PET-MAD-S 1.6+D3(BJ) (machine-learned potential) predicts that LiIn3P2Te2 [P-4m2] has a volume of 28.4 Å³/atom.
DD-RSH-CAM gives C5H10F6N2O4Se2 [P21/c] (in the C5H10F6N2O4S2 lattice) a theoretical energy band gap of 8.53 eV.
r2SCAN gives Cs3RhCl6 [R-3] a theoretical energy band gap of 2.26 eV.
r2SCAN gives In2Al3As4Bi [I-4m2] a formation energy per atom of -0.38 eV per atom.
PET-OMat-S (machine-learned potential) predicts that Sr2FeMoO6 [P4/mmm] (remark: without LO-TO splitting) has a highest-frequency Γ mode without LO–TO splitting of 761 1/cm.
rev-vdW-DF2 predicts that As2S2Se [R3m] has a conduction-band effective mass of 0.19 m_e.
SevenNet-0 (machine-learned potential) predicts that HoIn2O4Cl [P4/mmm] has a single-crystal elastic constant C11 of 193.5 GPa, a single-crystal elastic constant C12 of 77.57 GPa, a single-crystal elastic constant C13 of 33.30 GPa, a single-crystal elastic constant C33 of 93.88 GPa and a single-crystal elastic constant C44 of -52.72 GPa.
PBEsol predicts that FeMnPtPd2Ni3 [Pm] (at 3 GPa) has a N(E) within ~0.2 eV of EF of 0.947 states/eV per atom, a spin polarisation of the electronic states near the Fermi level of -49.69 % and a largest local magnetic moment (spin contribution) of 3.390 Bohr magnetons.